YAlO3 (R-3c) by DFT (PBEsol) -> formation energy -3.40 eV/atom [measured: YAlO3 (perovskite, Pnma): formation enthalpy = -1813.4 kJ/mol, or -3.7589 eV/atom (298 K)]
Ba2AuAlO4 (P4/mmm) by DFT (PBEsol) (remark: doubtful) -> hole mass (harmonic mean over directions) 1.447 m_e
3R-WS2 (R3m), -2.4% uniaxial strain along [1-100], other dimensions held by optB88-vdW -> lowest optical phonon at the zone centre (negative if imaginary) 290.9 cm⁻¹
ordered Ba0.25Sr0.75O (Pm-3m), (001)-plane biaxial strain: -2% by HSE06 hybrid DFT (remark: without LO-TO splitting) -> highest zone-center phonon 326 cm-1
VAu (Pmma) by vdW-DF -> volume 16.3 Å³/atom
Li3YAs2 (P-3m1) by DFT (PBEsol) (remark: without LO-TO splitting) -> highest zone-center phonon 453 cm-1
Li (Im-3m) by AM05 -> density of states within about 0.4 eV of the Fermi level 0.487 states/eV per atom
DyCoSi3 (I4mm), fixed DyIrSi3 cell by DFT (PBEsol) -> magnetic moment 0.91 μB/atom